Calculated properties

monoclinic MgZnP4 [P2_1/c] by HSE06 => computed smallest direct gap 1.58 eV